Ag₄Au [R3̄m], (101̄1) face, film 9.9 angstroms in thickness / HSE06 / D(E) averaged from about 0.2 eV below to about 0.2 eV above E_F: 0.252 states/eV per atom
ZnAgPdBa [R3m], (112̄0) face, film 11.2 angstroms in thickness / PBEsol / D(E) averaged from about 0.2 eV below to about 0.2 eV above E_F: 0.483 states/eV per atom
GaInAuCa [Cmc2₁] / MS1 / D(E) averaged from about 0.2 eV below to about 0.2 eV above E_F: 0.307 states/eV per atom
BiInO₂, film with its surfaces parallel to the (101̄0) planes, ca. 9 Å thick, in the ordered crystal's own setting / HSE06 / D(E) averaged from about 0.2 eV below to about 0.2 eV above E_F: 0.132 states/eV per atom
Ni₂VTe₃ [P2₁/m], two-dimensional crystal, 2L / rVV10 / D(E) averaged from about 0.2 eV below to about 0.2 eV above E_F: 0.680 states/eV per atom
Al₄PtRh₃ [P4/mmm], (110) face, film 4.1 angstroms in thickness / r²SCAN / D(E) averaged from about 0.2 eV below to about 0.2 eV above E_F: 0.456 states/eV per atom
RhTaSi [Pnma], (100) face, film 9.5 angstroms in thickness / HSE06 / D(E) averaged from about 0.2 eV below to about 0.2 eV above E_F: 0.210 states/eV per atom
Al₅V₄ [I4/mmm], (001) face, film 7.1 angstroms in thickness / r2SCAN+rVV10 / D(E) averaged from about 0.2 eV below to about 0.2 eV above E_F: 0.694 states/eV per atom
In5Al [Cmmm], (010) surface, 13.2 Å film / BEEF-vdW (remark: doubtful) / D(E) averaged from about 0.2 eV below to about 0.2 eV above E_F: 0.425 states/eV per atom
TiHf₄C₂N₃ [Immm], (001) face, film 7.9 angstroms in thickness / HSE06 / D(E) averaged from about 0.2 eV below to about 0.2 eV above E_F: 0.267 states/eV per atom
Pd₈SbP₂ [C2/m], (100) face, film 3.5 angstroms in thickness / PBEsol / D(E) averaged from about 0.2 eV below to about 0.2 eV above E_F: 0.786 states/eV per atom
RuLaMg [P6̄2m], (101̄0) face, film 6.3 angstroms in thickness / HSE06 / D(E) averaged from about 0.2 eV below to about 0.2 eV above E_F: 0.588 states/eV per atom